{"formula": "Ge7C", "sg": "#6", "xc": "r²SCAN", "density of electronic states g(E) within roughly 0.4 eV on either side of the Fermi level [states/eV per atom]": 0.093}
{"formula": "Ti2RuFe2IrZn2", "sg": "#115", "xc": "r²SCAN", "remark": "doubtful", "density of electronic states g(E) within roughly 0.4 eV on either side of the Fermi level [states/eV per atom]": 0.784, "spin polarization near the Fermi level [%]": -60.34, "largest local magnetic moment (spin contribution) [μB]": 2.515}
{"formula": "La4Ni3O8", "sg": "#69", "case": "substitutional iridium on the nickel site (site 1 of 2), substituted fraction x = 1/6", "xc": "HSE06", "remark": "doubtful: the cell isn't fully relaxed", "density of electronic states g(E) within roughly 0.4 eV on either side of the Fermi level [states/eV per atom]": 0.018, "total magnetization of the cell [μB]": 3, "largest local magnetic moment (spin contribution) [μB]": 1.010}
{"formula": "RuIr6Ga", "sg": "#123", "case": "neutral boron interstitial, 32 atoms/cell", "xc": "HSE12", "density of electronic states g(E) within roughly 0.4 eV on either side of the Fermi level [states/eV per atom]": 0.364}
{"formula": "YPt3Ni2", "sg": "#191", "xc": "rev-vdW-DF2", "density of electronic states g(E) within roughly 0.4 eV on either side of the Fermi level [states/eV per atom]": 0.871}
{"formula": "Ti2NbMoSe8", "sg": "#8", "case": "neutral missing selenium atom (site 7 of 8), 24 atoms/cell", "xc": "rVV10", "remark": "doubtful: it relaxed to a cell whose proportions differ from the given one's by over 8%", "density of electronic states g(E) within roughly 0.4 eV on either side of the Fermi level [states/eV per atom]": 0.585, "total magnetization of the cell [μB]": 0.000, "largest local magnetic moment (spin contribution) [μB]": 0.000}
{"formula": "Pt2SnSb3", "sg": "#6", "case": "substitutional lead on the antimony site (site 3 of 3), 4.17% Pb substitution", "xc": "HSE06", "density of electronic states g(E) within roughly 0.4 eV on either side of the Fermi level [states/eV per atom]": 0.216}
{"formula": "IrPt2Al4", "sg": "#12", "xc": "optPBE-vdW", "density of electronic states g(E) within roughly 0.4 eV on either side of the Fermi level [states/eV per atom]": 0.152}